Computed values

When unstrained WSe2 (2H, P63/mmc) is measured, the smallest direct gap is 1.78 eV (single crystal, 117 K, A exciton series limit, n = 2 to 5, thickness above 200 nm, exciton absorption series). HSE06+D3(BJ) predicts that 2H-WSe2 (space group P63/mmc) (+2.25% biaxial strain in the (0001) plane) has a calculated min. direct gap of 1.643 eV.
HSE06 predicts that aluminum tetraoxycarbide (Al₄CO₄) (space group #36) ([001] axis strained uniaxially by +0.75%) has a calculated min. direct gap of 5.267 eV, an elastic strain energy of 0.365 meV/atom and a tension-positive uniaxial stress of 1.264 GPa.
DD-RSH-CAM gives ZnGaAsS (space group #160) (biaxially strained by +2.25% in the (0001) plane, cell otherwise fixed) a calculated min. direct gap of 1.835 eV.
DD-RSH-CAM predicts that CaC2N2Se2 (space group C2/c) has a calculated min. direct gap of 5.324 eV.
vdW-DF3-opt1 predicts that Al₅P₂AsN₂ (space group #119) (pressure: 3 GPa) has a calculated min. direct gap of 1.787 eV.
r2SCANh gives CsKH2Cl4 (space group I422) a calculated min. direct gap of 6.708 eV.
HSE06 gives BeGeSb₂ (space group #122) a calculated min. direct gap of 0.934 eV and a harmonic mean of the directional hole effective masses of 0.154 mₑ.
DD-RSH-CAM predicts that C₂FNO (space group #2) has a calculated min. direct gap of 10.14 eV.
HSE06 predicts that ordered NaMg₀.₅Zn₀.₅As (space group #115) has a calculated min. direct gap of 1.352 eV.
DSH predicts that hafnium silicate (HfSiO₄) (space group #141) (under biaxial strain of +1% in the (001) plane) has a calculated min. direct gap of 9.006 eV.
HSE06 gives CdAs2 (space group I4122) (+1.6% uniaxial strain along [001], other dimensions held) a calculated min. direct gap of 1.422 eV, an elastic strain energy of 1.842 meV/atom and a tension-positive uniaxial stress of 1.413 GPa.
TASK predicts that InSbS₃ (space group #36) (in the InAsS₃ lattice) has a calculated min. direct gap of 1.823 eV.